quartz (silica) (P3221), Si-site Hf paired with a vacant O site (Hf_Si–Va_O), charge -1, spin 1/2, about C1 symmetry, nucleus: O with 2 Si at 1.59 to 1.68 Å, 3.87 Å from the atom with the most spin
functional: PBEsol on HSE06 geometries
remark: a lower, rearranged state exists
¹⁷O hyperfine coupling (A_xx + A_yy + A_zz)/3: -12.8 MHz
¹⁷O axial hyperfine parameter b with A∥ = a + 2b: -2.61 MHz
oxygen-17 quadrupole coupling constant (QCC): -4.61 MHz
∫(ρ↑ − ρ↓) dV over the atom's Voronoi cell: 0.026 electrons

baddeleyite-type hafnium oxide, O interstitial paired with an O interstitial (O_i–O_i), charge +1, spin 1/2, about C1 symmetry, nucleus: O with 1 O at 1.46 Å and 3 Hf at 2.17 to 2.29 Å, part of the defect, 4.71 Å from the atom with the most spin
functional: r2SCAN on HSE06 geometries
remark: in a test radical the isotropic part was over 25% off the all-electron value
¹⁷O hyperfine coupling (A_xx + A_yy + A_zz)/3: 0.10 MHz
¹⁷O axial hyperfine parameter b with A∥ = a + 2b: -0.10 MHz